Simulation summary

* La2Ce2O7 [Fd-3m]: r²SCAN shifted to the HSE06 gap static refractive index n(0) 2.09, optical dielectric constant 4.37, refractive index at a wavelength of 589 nm 2.15, Abbe value 25, direct absorption onset at α = 1 μm⁻¹ 4.19 eV, calculated offset of the absorption onset above the band gap 0.18 eV
* Ba4Pt3Ge [Pmm2]: r2SCAN meta-GGA average Bader volume per Ba atom 29.1 Å^3, average Bader volume per Pt atom 33.8 Å^3, average Bader volume per Ge atom 30.7 Å^3
* Co2HfGe [Cmcm]: r2SCAN meta-GGA largest spin magnetic moment in an atom-centered sphere 1.35 μ_B, stabilization energy of the best altermagnetic state over the best competing magnetic state -75 meV per magnetic atom
* Ba3Sb2 [P-3m1]: r²SCAN+rVV10 5p orbital population per Ba atom (occupied states) 6.0, barium 5p band centre (filled states only, valence band top at zero) -13.89 eV, 5s orbital population per Sb atom (occupied states) 1.8, antimony 5s band centre (filled states only, valence band top at zero) -8.07 eV, 5p orbital population per Sb atom (occupied states) 5.0, antimony 5p band centre (filled states only, valence band top at zero) -1.28 eV
* RbAlThS4 [P21/m]: r2SCAN meta-GGA r²SCAN energy gap without spin-orbit interaction 2.67 eV
* 1:2 ordered perovskite Ba3CaTa2O9: r2SCAN meta-GGA bulk-to-shear modulus ratio 1.65, longitudinal sound velocity 5.84 km s⁻¹, transverse acoustic velocity 3.38 km s⁻¹, vm 3.76 km s⁻¹, Debye temperature 456 K, minimum lattice contribution to the thermal conductivity 1.2 W/(m K)
* Mg5Zn4Ga [P4/mmm]: r2SCAN meta-GGA worst-axis resistivity scaling figure of merit ρ0 × λ 10.0 ×10⁻¹⁶ Ω m²
* CaSb4Te7 [P-3m1]: r²SCAN+rVV10 m*_DOS (electrons) 0.41 m_0, effective density of states at the conduction band edge at room temperature 6.6e+18 per cm³, energy of the next conduction band above the lowest one 0.05 eV, effective hole mass 0.22 m_0, hole DOS effective mass 0.20 m_0, effective valence band density of states (300 K) 2.3e+18 per cm³
* K2HgS2 [Pbcm]: HSE06 hybrid DFT calculated VBM–CBM gap 3.20 eV
* Cs2NpO2Br4 [C2/m]: r²SCAN+U principal EFG component Vzz at the Cs site -2.71 ×10²¹ V/m², quadrupole asymmetry parameter for cesium 0.91, magnitude of the Cs quadrupole coupling constant 0.225 MHz, highest nuclear quadrupole resonance frequency of cesium 0.044 MHz, principal EFG component Vzz at the O site 2.03 ×10²¹ V/m², quadrupole asymmetry parameter for oxygen 0.15
* Sr5Pd2Ag [I4/mcm]: r2SCAN meta-GGA ε2^inter(3 eV) 4.9, ε2^inter(5 eV) 2.5
* TlPbCeCl6 [P-31c]: HSE06 hybrid DFT calculated minimum direct band gap 4.83 eV